Calculated properties

We ran PBEsol on HSE06 geometries on a defect pair of oxygen-site carbon and oxygen-site nitrogen in monoclinic O2Zr (P21/c, No. 14) (charge +2, spin 1/2, on the O site with 3 Zr at a mean 2.09 Å and the O site with 3 Zr at a mean 2.09 Å, about C1 symmetry, nucleus: O with 3 Zr at 2.08 to 2.18 Å, 2.64 Å from the atom with the most spin) and found that its a_iso(¹⁷O) is -0.40 MHz, its ¹⁷O anisotropic hfi parameter (A∥ − a)/2 is -2.41 MHz, its ¹⁷O quadrupole coupling constant is 0.59 MHz and its net spin within the atom's Voronoi cell is 0.019 electrons.

When Mn on Al's site in alpha-Al2O3 (R-3c) (charge 0, spin 2, about C1 symmetry, nucleus: O with 3 Al at 1.83 to 1.96 Å and 1 Mn at 2.08 Å, 2.08 Å from the atom with the most spin) is calculated with DD-PBE0 on HSE06 geometries, the a_iso(¹⁷O) is -10.0 MHz, the ¹⁷O anisotropic hfi parameter (A∥ − a)/2 is -1.91 MHz, the ¹⁷O quadrupole coupling constant is 2.32 MHz and the net spin within the atom's Voronoi cell is 0.049 electrons.

When hafnium-site vanadium in monoclinic HfO2 (P21/c, No. 14) (charge -2, spin 3/2, about C1 symmetry, nucleus: O with 2 Hf at 1.98 to 2.06 Å and 1 V at 2.15 Å, 2.15 Å from the atom with the most spin) is calculated with HSE06, the a_iso(¹⁷O) is 2.93 MHz, the ¹⁷O anisotropic hfi parameter (A∥ − a)/2 is -0.23 MHz, the ¹⁷O quadrupole coupling constant is -0.79 MHz, the nuclear quadrupole coupling asymmetry η is 0.85, the net spin within the atom's Voronoi cell is 0.032 electrons and the PAW-sphere s spin population of the atom is -0.001 electrons.

When a defect pair of hafnium-site strontium and hafnium-site yttrium in HfO4Zr (Pc, No. 7) (polar orthorhombic phase, Hf and Zr in alternate (001) planes, charge 0, spin 1/2, about C1 symmetry, nucleus: O with 2 Zr at 2.11 to 2.13 Å, 1 O at 2.30 Å and 1 Sr at 2.45 Å, with the most spin) is calculated with r2SCAN on HSE06 geometries (remark: a lower, rearranged state exists; in a test radical the isotropic part was over 25% off the all-electron value), the a_iso(¹⁷O) is -84.7 MHz and the ¹⁷O anisotropic hfi parameter (A∥ − a)/2 is -96.8 MHz.